crystal	symmetry	theory	remark	formation enthalpy [eV atom⁻¹]
IrRu3	Pm-3m, cubic	PBEsol	-	0.02
RbPS2	Cc, monoclinic	HSE06	-	-0.71
ordered Na3GaAs1.5P0.5	Cm, monoclinic	LDA	doubtful: it relaxed to a cell whose proportions differ from the given one's by over 8%	-0.46
SrSnS2	Pm, monoclinic	LDA	-	-1.44